Simulation summary

crystal	space group	case	functional	remark	result
SrSO2	Aea2	-	HSE06	-	hole mass (harmonic mean over directions) 1.572 m_e
Ge4SeTe2S	Cm	-	LDA	doubtful: the gap is so narrow that the bands may be inverted	hole mass (harmonic mean over directions) 0.143 m_e
Re2S3Se	P-1	-	r2SCAN+D3(BJ)	-	hole mass (harmonic mean over directions) 1.177 m_e
monoclinic indium gallium selenide (InGaSe3)	P21/m	two-dimensional crystal, 1 layer	rVV10	-	hole mass (harmonic mean over directions) 0.486 m_e
Zn5Se3Te2	R3m	-	r2SCAN+SOC	-	hole mass (harmonic mean over directions) 0.242 m_e
hexagonal germanium diiodide	P63mc	two-dimensional crystal, 4 layers	GLLB-SC	-	hole mass (harmonic mean over directions) 1.360 m_e
monoclinic Pb4SnSe2Te3	C2/m	-	PBEsol	doubtful: it relaxed to a cell whose proportions differ from the given one's by over 8%	hole mass (harmonic mean over directions) 0.081 m_e; shear modulus (Hill average) 28.55 GPa; Young's modulus (Hill average) 71.53 GPa; elastic constant C11 84.68 GPa; elastic constant C12 22.67 GPa
ScSiSe3	R-3	sheet, 4 layers	r2SCAN	-	hole mass (harmonic mean over directions) 4.692 m_e
Mo2SSe2Te	C2/m	-	rVV10	-	hole mass (harmonic mean over directions) 1.152 m_e; shear modulus (Hill average) 28.61 GPa; Young's modulus (Hill average) 71.28 GPa; Poisson's ratio (Hill average) 0.246
monoclinic bismuth sulfobromide	P21/m	two-dimensional crystal, 2 layers	TASK	-	hole mass (harmonic mean over directions) 1.399 m_e
monoclinic magnesium zinc cadmium oxide (Mg4ZnCdO6)	Pm	-	HSE06	doubtful	hole mass (harmonic mean over directions) 1.202 m_e
tetragonal Cs4OBr2	I4/mmm	-	PBEsol	doubtful	hole mass (harmonic mean over directions) 0.932 m_e
monoclinic Cu4SiGeSe6	Cm	-	r2SCAN	doubtful	hole mass (harmonic mean over directions) 0.558 m_e
rhombohedral Cs6BiSbTe6	R3m	-	r2SCAN+rVV10	-	hole mass (harmonic mean over directions) 1.326 m_e
rhombohedral indium gallium aluminum phosphide (InGaAl3P5)	R3m	-	LDA	-	hole mass (harmonic mean over directions) 0.312 m_e
monoclinic Y2TaNbN4O2	Pm	-	r2SCAN	-	hole mass (harmonic mean over directions) 0.929 m_e; shear modulus (Hill average) 71.98 GPa; Young's modulus (Hill average) 190.6 GPa; energy of mixing from YNbN2O and YTaN2O in the Pmc21 structure 0.448 meV/atom; Poisson's ratio (Hill average) 0.324; longitudinal speed of sound in a polycrystal 6.343 km/s
orthorhombic Ga2AlPAs2	Imm2	-	WC+SOC	-	hole mass (harmonic mean over directions) 0.167 m_e
triclinic AlGa3PAs2Sb	P1	-	mTASK	-	hole mass (harmonic mean over directions) 0.195 m_e
rhombohedral Ga2Al3PAs4	R3m	-	LDA	-	hole mass (harmonic mean over directions) 0.184 m_e
Ca2Al3GaB4O14	R3	-	PBEsol	doubtful	hole mass (harmonic mean over directions) 5.777 m_e
monoclinic Ba2Ge2As3P	C2	-	r2SCAN	-	hole mass (harmonic mean over directions) 0.308 m_e; shear modulus (Hill average) 21.28 GPa; Young's modulus (Hill average) 55.25 GPa; energy of mixing from BaGeP2 and BaGeAs2 in the I-42d structure 1.444 meV/atom; Poisson's ratio (Hill average) 0.298; longitudinal speed of sound in a polycrystal 3.833 km/s
orthorhombic cesium rubidium telluride (CsRbTe3)	Cmc21	-	r2SCAN	-	hole mass (harmonic mean over directions) 1.224 m_e
monoclinic ordered Sb2Se0.5Te2.5	P2/m	-	HLE16	-	hole mass (harmonic mean over directions) 0.163 m_e; median energy of the optical transitions 1.986 eV
tetragonal zirconium molybdenum oxide (ZrMoO4)	I41/amd	-	LDA	doubtful: the gap is so narrow that the bands may be inverted	hole mass (harmonic mean over directions) 1.967 m_e
monoclinic cadmium mercury zinc sulfide (Cd2HgZn2S5)	Cm	-	r2SCAN	-	hole mass (harmonic mean over directions) 0.357 m_e; energy of mixing from Hg3Zn2S5 and Cd3Zn2S5 in the Cm structure 0.354 meV/atom
rhombohedral magnesium mercury zinc sulfide (MgHgZn2S4)	R3m	-	r2SCAN	-	hole mass (harmonic mean over directions) 0.546 m_e
Cu2ZnSiS2Te2	Fmm2	-	M06-SX	-	hole mass (harmonic mean over directions) 0.399 m_e
Pb4S2SeTe	R-3m	-	PBEsol	doubtful	hole mass (harmonic mean over directions) 0.103 m_e
monoclinic copper zirconium sulfide (Cu2ZrS3)	C2/m	-	r2SCAN	doubtful	hole mass (harmonic mean over directions) 1.078 m_e
monoclinic W4S6TeSe	Pm	-	r2SCAN	-	hole mass (harmonic mean over directions) 0.781 m_e
tetragonal Ba2Sr2S3O	I4/mmm	-	SG4	doubtful	hole mass (harmonic mean over directions) 1.060 m_e
trigonal Sr3Al3SiGeNbO14	P3	-	MS-B86bl	doubtful: the cell isn't fully relaxed	hole mass (harmonic mean over directions) 2.926 m_e; energy of mixing from Sr3Al3Ge2NbO14 and Sr3Al3Si2NbO14 in the P321 structure 0.225 meV/atom